Calculated properties

HSE06 on r²SCAN geometries run on amorphous indium gallium zinc oxide with an atomic ratio of In:Ga:Zn = 2:3:1, O atom (bonded to 1 In and 2 Ga; to 1 In and 3 Ga without the defect; 3.96 Å from the defect) at interstitial H (charge +1; as a hydroxyl; nearest metals Ga at 2.4 Å, Ga at 2.6 Å, In at 2.7 Å, Ga at 2.8 Å and Ga at 3.0 Å) (remark: such values missed their lab check; a learned potential made the glass) finished: ¹⁷O quadrupolar coupling constant C_Q = 3.48 MHz
r²SCAN run on amorphous indium gallium zinc oxide with an atomic ratio of In:Ga:Zn = 1:4:1, O atom (bonded to 2 In and 2 Ga; to 1 In and 2 Ga without the defect; 3.36 Å from the defect) at an O vacancy holding one H (charge -1; as H on metal; the missing O was bonded to 1 In and 2 Ga; nearest metals In at 1.8 Å, Ga at 1.8 Å, Ga at 2.4 Å, Ga at 3.2 Å and Ga at 3.3 Å) (remark: such values missed their lab check; a learned potential made the glass; metals trap two of the electrons, and in HSE06 such forms are almost never as stable as charge +1) finished: ¹⁷O quadrupolar coupling constant C_Q = 2.87 MHz, asymmetry ηQ of the quadrupole coupling tensor = 0.36
LAK on r²SCAN geometries run on amorphous In-Ga-O with In:Ga = 1:2, O atom (neighbours Ga at 1.85 Å (which has 4 O), Ga at 1.86 Å (4 O), Ga at 1.96 Å (5 O); 3.0 Å from the defect) at an O vacancy (charge +2; the missing O was bonded to 3 Ga; nearest metals Ga at 2.2 Å, Ga at 2.6 Å, Ga at 2.6 Å, Ga at 3.1 Å and Ga at 3.2 Å) (remark: such values missed their lab check; a learned potential made the glass; includes a lasting rearrangement of the glass) finished: ¹⁷O quadrupolar coupling constant C_Q = 5.57 MHz, asymmetry ηQ of the quadrupole coupling tensor = 0.69
HSE06 on r²SCAN geometries run on amorphous Ga-Zn oxide (Ga:Zn = 2:1), O atom (bonded to 1 Ga and 2 Zn; 3.23 Å from the defect) at an O vacancy (charge +2; the missing O was bonded to 3 Ga; nearest metals Ga at 1.7 Å, Ga at 1.9 Å, Ga at 2.5 Å, Ga at 3.3 Å and Zn at 3.3 Å) (remark: such values missed their lab check; a learned potential made the glass; includes a lasting rearrangement of the glass; the sign means little, as η is near 1) finished: ¹⁷O quadrupolar coupling constant C_Q = -3.34 MHz
HSE06 on r²SCAN geometries run on amorphous indium gallium zinc oxide with an atomic ratio of In:Ga:Zn = 3:2:1, O atom (bonded to 3 In; 3.24 Å from the defect) at an O vacancy holding two H (charge +2; as one H on metal and a hydroxyl; the missing O was bonded to 2 In and 1 Ga; nearest metals In at 2.0 Å, In at 2.1 Å, Ga at 2.8 Å, Ga at 3.0 Å and Ga at 3.4 Å) (remark: such values missed their lab check; a learned potential made the glass) finished: ¹⁷O quadrupolar coupling constant C_Q = 4.23 MHz
LAK on r²SCAN geometries run on amorphous indium gallium zinc oxide with an atomic ratio of In:Ga:Zn = 2:1:3, O atom (bonded to 3 In and 1 Zn; 3.15 Å from the defect) at an O vacancy (charge 0; the missing O was bonded to 2 In and 1 Zn; nearest metals In at 2.0 Å, Zn at 2.3 Å, In at 2.6 Å, Zn at 2.6 Å and In at 3.0 Å) (remark: such values missed their lab check; a learned potential made the glass; it may ionize in a larger cell) finished: ¹⁷O quadrupolar coupling constant C_Q = 2.81 MHz
HSE06 on r²SCAN geometries run on amorphous In-Ga-O with In:Ga = 2:1, O atom (bonded to 3 In at 1.99 to 2.16 Å), pristine, quenched model 5 (remark: such values missed their lab check; a learned potential made the glass) finished: ¹⁷O quadrupolar coupling constant C_Q = 4.75 MHz
r²SCAN run on amorphous In-Ga-Zn oxide (In:Ga:Zn = 1:2:1), O atom (bonded to 2 Ga and 1 Zn; 3.28 Å from the defect) at an O vacancy holding one H (charge +1; as H on metal; the missing O was bonded to 2 Ga and 1 Zn; nearest metals Ga at 1.6 Å, Zn at 2.6 Å, Ga at 2.7 Å, Ga at 2.9 Å and Ga at 3.1 Å) (remark: such values missed their lab check; a learned potential made the glass) finished: ¹⁷O quadrupolar coupling constant C_Q = 5.58 MHz, asymmetry ηQ of the quadrupole coupling tensor = 0.51
r²SCAN run on amorphous Ga-Zn-O with Ga:Zn = 1:2, O atom (bonded to 1 Ga and 3 Zn at 1.87 to 2.45 Å), pristine, quenched model 5 (remark: such values missed their lab check; a learned potential made the glass) finished: ¹⁷O quadrupolar coupling constant C_Q = 2.96 MHz, asymmetry ηQ of the quadrupole coupling tensor = 0.32
LAK on r²SCAN geometries run on amorphous Ga-Zn-O with Ga:Zn = 5:1, O atom (bonded to 3 Ga; 3.35 Å from the defect) at interstitial H (charge +1; as a hydroxyl; nearest metals Ga at 2.4 Å, Ga at 2.4 Å, Ga at 2.4 Å, Ga at 2.5 Å and Ga at 2.9 Å) (remark: such values missed their lab check; a learned potential made the glass) finished: ¹⁷O quadrupolar coupling constant C_Q = 5.22 MHz
r²SCAN run on amorphous In-Zn-O with In:Zn = 1:2, O atom (bonded to 1 In and 2 Zn; to 1 In and 3 Zn without the defect; 2.41 Å from the defect) at an O vacancy (charge +2; the missing O was bonded to 2 In and 1 Zn; nearest metals In at 2.1 Å, Zn at 2.2 Å, In at 2.3 Å, Zn at 2.6 Å and Zn at 3.2 Å) (remark: such values missed their lab check; a learned potential made the glass) finished: ¹⁷O quadrupolar coupling constant C_Q = 2.73 MHz, asymmetry ηQ of the quadrupole coupling tensor = 0.83
HSE06 on r²SCAN geometries run on amorphous Ga-Zn-O with Ga:Zn = 1:1, O atom (bonded to 1 Ga and 3 Zn; 3.60 Å from the defect) at an O vacancy (charge 0; the missing O was bonded to 2 Ga and 1 Zn; nearest metals Ga at 1.2 Å, Ga at 1.7 Å, Zn at 2.7 Å, Ga at 3.1 Å and Zn at 3.3 Å) (remark: such values missed their lab check; a learned potential made the glass) finished: ¹⁷O quadrupolar coupling constant C_Q = -3.79 MHz
r²SCAN run on a-InGaZnO4 cooled at a rate of 270 × 10¹² K/s, O atom (bonded to 2 In and 2 Ga; 3.16 Å from the defect) at an O vacancy with one H 4.0 Å away (charge -1; as H on metal; the missing O was bonded to 2 In and 1 Ga; the metals nearest to the vacant site are Zn at 1.7 Å, In at 2.0 Å, In at 2.5 Å, Zn at 3.0 Å and Ga at 3.5 Å) (remark: such values missed their lab check; a learned potential made the glass; it may ionize in a larger cell; metals trap two of the electrons, and in HSE06 such forms are almost never as stable as charge +1) finished: ¹⁷O quadrupolar coupling constant C_Q = 3.40 MHz, asymmetry ηQ of the quadrupole coupling tensor = 0.58
HSE06 on r²SCAN geometries run on amorphous indium gallium zinc oxide with an atomic ratio of In:Ga:Zn = 1:1:2, O atom (bonded to 2 Ga and 1 Zn; 1.76 Å from the defect) at interstitial H (charge +1; as a hydroxyl; nearest metals Zn at 2.4 Å, Zn at 2.6 Å, Ga at 2.6 Å, In at 2.8 Å and Ga at 2.8 Å) (remark: such values missed their lab check; a learned potential made the glass) finished: ¹⁷O quadrupolar coupling constant C_Q = 4.01 MHz
r²SCAN run on amorphous In-Zn-O with In:Zn = 5:1, O atom (bonded to 3 In and 1 Zn; 3.54 Å from the defect) at an O vacancy holding two H (charge 0; as two H on metals; the missing O was bonded to 3 In; nearest metals In at 2.0 Å, In at 2.1 Å, In at 2.2 Å, In at 3.3 Å and Zn at 3.3 Å) (remark: such values missed their lab check; a learned potential made the glass) finished: ¹⁷O quadrupolar coupling constant C_Q = -1.91 MHz, asymmetry ηQ of the quadrupole coupling tensor = 0.34
LAK on r²SCAN geometries run on amorphous indium gallium zinc oxide with an atomic ratio of In:Ga:Zn = 3:1:1, O atom (bonded to 3 In; 2.92 Å from the defect) at interstitial H (charge -1; as a hydroxyl; nearest metals In at 2.7 Å, In at 2.7 Å, In at 2.7 Å, In at 2.8 Å and Ga at 3.1 Å) (remark: such values missed their lab check; a learned potential made the glass; metals trap two of the electrons, and in HSE06 such forms are almost never as stable as charge +1; includes a lasting rearrangement of the glass) finished: ¹⁷O quadrupolar coupling constant C_Q = 4.24 MHz
LAK on r²SCAN geometries run on amorphous In-Zn-O with In:Zn = 1:3, O atom (bonded to 3 In and 1 Zn; 3.88 Å from the defect) at an O vacancy (charge +2; the missing O was bonded to 1 In and 3 Zn; nearest metals Zn at 2.2 Å, Zn at 2.2 Å, In at 2.6 Å, Zn at 2.6 Å and Zn at 3.5 Å) (remark: such values missed their lab check; a learned potential made the glass) finished: ¹⁷O quadrupolar coupling constant C_Q = 1.44 MHz
r²SCAN run on amorphous In-Ga-Zn oxide (In:Ga:Zn = 5:1:6), O atom (bonded to 1 In and 2 Zn; 2.73 Å from the defect) at interstitial H (charge -1; as a hydroxyl; nearest metals Zn at 2.5 Å, Zn at 2.6 Å, Ga at 2.7 Å, In at 2.7 Å and In at 2.8 Å) (remark: such values missed their lab check; a learned potential made the glass; it may ionize in a larger cell; metals trap two of the electrons, and in HSE06 such forms are almost never as stable as charge +1; includes a lasting rearrangement of the glass) finished: ¹⁷O quadrupolar coupling constant C_Q = 4.42 MHz, asymmetry ηQ of the quadrupole coupling tensor = 0.49
r²SCAN run on amorphous indium gallium zinc oxide with an atomic ratio of In:Ga:Zn = 1:3:6, O atom (bonded to 1 In, 2 Ga and 1 Zn; 3.71 Å from the defect) at two interstitial H from a split H2 (charge 0; as one H on metal and a hydroxyl; the metals nearest to either H are Zn at 1.7 Å, Zn at 1.8 Å, Ga at 2.3 Å, Zn at 2.5 Å and In at 2.7 Å) (remark: such values missed their lab check; a learned potential made the glass) finished: ¹⁷O quadrupolar coupling constant C_Q = -2.29 MHz, asymmetry ηQ of the quadrupole coupling tensor = 0.77
HSE06 on r²SCAN geometries run on am-Ga2O3, O atom (bonded to 3 Ga at 1.84 to 1.96 Å), pristine, quenched model 5 (remark: such values missed their lab check; a learned potential made the glass) finished: ¹⁷O quadrupolar coupling constant C_Q = 6.22 MHz
LAK on r²SCAN geometries run on amorphous Ga-Zn-O with Ga:Zn = 1:5, O atom (bonded to 4 Zn; 3.16 Å from the defect) at an O vacancy holding two H (charge +2; as one H on metal and a hydroxyl; the missing O was bonded to 1 Ga and 3 Zn; nearest metals Ga at 1.8 Å, Zn at 1.9 Å, Zn at 2.5 Å, Ga at 3.2 Å and Zn at 3.2 Å) (remark: such values missed their lab check; a learned potential made the glass) finished: ¹⁷O quadrupolar coupling constant C_Q = 1.90 MHz
r²SCAN run on amorphous In-Zn-O with In:Zn = 2:1, O atom (bonded to 4 In; 3.58 Å from the defect) at an O vacancy with one H 2.5 Å away (charge -1; as H on metal; the missing O was bonded to 4 In; the metals nearest to the vacant site are In at 1.6 Å, In at 1.9 Å, In at 2.4 Å, In at 2.6 Å and Zn at 3.6 Å) (remark: such values missed their lab check; a learned potential made the glass; it may ionize in a larger cell; metals trap two of the electrons, and in HSE06 such forms are almost never as stable as charge +1) finished: ¹⁷O quadrupolar coupling constant C_Q = -2.76 MHz, asymmetry ηQ of the quadrupole coupling tensor = 0.68
r²SCAN run on amorphous In-Ga-O with In:Ga = 1:5, O atom (bonded to 3 Ga at 1.85 to 1.90 Å) (the 2nd highest in coupling of 3 such), pristine, quenched model 7 (remark: such values missed their lab check; a learned potential made the glass) finished: ¹⁷O quadrupolar coupling constant C_Q = 5.88 MHz, asymmetry ηQ of the quadrupole coupling tensor = 0.39